DFT results

Q: What does HSE06 hybrid DFT give for the (010) face of BaWN₃ (barium tungsten nitride) in C2/m (t_film = 3.9 Å)?
A: The E_vac − E_VBM is 3.2 eV.

Q: What does r2SCAN meta-GGA give for ScNiAlN (scandium nickel aluminum nitride) in P4/nmm?
A: The density of states N(E) averaged over approximately EF ± 0.2 eV is 0.379 states/eV per atom.